PET-MAD-S 1.6 (machine-learned potential) run on Al4MgSr (P6/mmm), [11-20] axis strained uniaxially by +2% finished: strain energy per atom = 1.968 meV atom⁻¹, σ_uniaxial (tensile > 0) = 1.414 GPa
WC run on magnesium germanium nitride (MgGeN2) (I-42d), -3.6% (110) biaxial strain finished: strain energy per atom = 26.08 meV atom⁻¹, avg. in-plane stress (+ = tension) = -9.447 GPa
PET-OMAD-S+D3(BJ) (machine-learned potential) run on platinum disulfide (PtS2) (P6_3mc), +0.8% (0001) biaxial strain (remark: doubtful: it relaxed to a cell whose proportions differ from the given one's by over 8%) finished: strain energy per atom = 1.395 meV atom⁻¹, avg. in-plane stress (+ = tension) = 1.608 GPa
LDA run on Ge2SeTe (R3m), +3% (0001) biaxial strain finished: strain energy per atom = 12.62 meV atom⁻¹, avg. in-plane stress (+ = tension) = 2.603 GPa